Calculated properties

We ran r²SCAN on Cr5W [P-1, #2] and found that its cell length a is 2.903 angstrom, its length of lattice vector b is 4.796 angstrom, its c lattice constant is 5.800 angstrom, its crystallographic density Dx is 10.09 g/cm³, its average nearest-neighbor distance is 2.472 angstrom and its average nearest-neighbor distance around W (CN = 14) is 2.697 angstrom.
We ran r²SCAN on B substituting for C (next to 2 Sc and 4 Ta) in ScTaC2 [Pmmn] (12.5% B) and found that its cell length a is 3.220 angstrom, its length of lattice vector b is 4.549 angstrom, its c lattice constant is 6.500 angstrom, its doped-site bond distance d_avg, averaged over the 6 nearest neighbours is 2.319 angstrom and its atomic volume change ΔΩ/Ω0 is 1.359 %.